When Mo on Hf's site in monoclinic HfO2 (space group P21/c) (net spin 2 μB at charge 0 and 3 μB at charge -1) is calculated with HSE06 (remark: such barriers missed their lab check, and real ones can be far lower), the Marcus capture barrier (electron capture at charge 0) is 0.02 eV.
We ran r²SCAN on a N atom occupying an O lattice site (N_{O}) in monoclinic Ga2O3 (oxygen site having 3 gallium neighbours, mean distance 1.87 Å, excess of spin-up over spin-down worth 1 μB at charge 0 and 0 μB at charge -1, charge -1 relaxed to a metastable form) (remark: the host also self-traps holes; such barriers missed their lab check, and real ones can be far lower) and found that its Marcus capture barrier (hole capture at charge -1) is 0.32 eV.
When vanadium (V, which isn't a vacancy) on In's site in bixbyite In2O3 (space group Ia-3) (on the In site with 6 O neighbours at a mean 2.19 Å, net spin 1 μB at charge +1 and 2 μB at charge 0) is calculated with DD-r²SCAN (remark: the carrier changes its orbital on the way; the host also self-traps holes; such barriers missed their lab check, and real ones can be far lower), the Marcus capture barrier (hole capture at charge 0) is 0.37 eV.
When the Si vacancy (V_{Si}) in sinoite (Si2N2O) (M_tot = 0 μ_B at q = -2, M_tot = 1 μ_B at q = -3, metastable state at q = -3) is calculated with DD-r²SCAN (remark: a lower electronic state was found; the carrier changes its orbital on the way; one vibration describes it poorly; such barriers missed their lab check, and real ones can be far lower), the Marcus capture barrier (electron capture at charge -2) is 0.00 eV.